1. Pb6SSe5 in C2/m: HSE06@PBE calculated Eg^dir 0.801 eV
2. Pb4SnSe5 in I4/mmm, tetragonal: PET-OMat-S (machine-learned potential) formation enthalpy -0.5 eV per atom
3. cubic NiP2 in Pa-3: MACE-MPA-0 (machine-learned potential) formation enthalpy -0.4 eV per atom [expt.: NiP2 (C2/c): formation enthalpy = -30.9 kcal/mol (298 K)]
4. Hf2Mo2Se5Te3 in P3m1, trigonal: vdW-DF-C09 density of states within about 0.4 eV of the Fermi energy 0.397 states/eV per atom
5. LaAg2 in Imma, orthorhombic, cadmium substitutional on silver, substitution level 1/16: PBEsol energy of substitution -0.1 eV
6. Ge3Si5 in Pm: r²SCAN lattice parameter along the a axis 6.752 Å, lattice parameter b 3.907 Å, c 6.755 Å
7. SnSi4C3Ge2 in Cm, monoclinic, boron substitutional on silicon (site 4 of 4), substitution level 1/12: PET-OMAD-S (machine-learned potential) energy of substitution -0.6 eV
8. CoNiSi4 (100) surface in C2/m, monoclinic, slab thickness = 18.6 Å: PBE density of states within about 0.2 eV of the Fermi energy 0.208 states/eV per atom
9. Be2Cd3S4Te (100) surface in I-4m2, tetragonal, slab thickness = 7.7 Å: PBE+D3(BJ) valence band maximum below the vacuum level 4.4 eV
10. KCl, (110)-cut slab, ~9 Å thick: PBEsol+D3(BJ) electron affinity (EA) 1.4 eV
11. Mg2CdZnTe4 in P3m1, trigonal: PBEsol lattice parameter along the a axis 4.487 Å, c 14.78 Å
12. rhombohedral Bi2Se3, 2D form, thickness of 3 layers: HSE06@PBE valence band maximum below the vacuum level 5.7 eV
13. MgHfTiO5 (001) surface in C2/m, monoclinic, slab thickness = 10.1 Å: PBEsol electron affinity (EA) 3.8 eV
14. Cu2InAl3 (110) surface in Fmm2, orthorhombic, slab thickness = 8.6 Å: PBE WF 4.0 eV
15. Pb2SSe in R-3m, rhombohedral, phosphorus substitutional on sulfur, dopant: P, 14.3%: PBEsol lattice parameter along the a axis 4.238 Å, c 20.65 Å, ⟨dNN⟩ (dopant site, 6-fold coordination) 2.889 Å, relative change in volume per atom -0.717 %
16. KLaTi2O6 in Cm, monoclinic, hafnium substitutional on titanium (site 2 of 2), substitution level 1/6: AM05 calculated width of the largest electronic gap close to EF 2.327 eV, calculated energy of the lowest unoccupied state relative to the highest occupied state 2.327 eV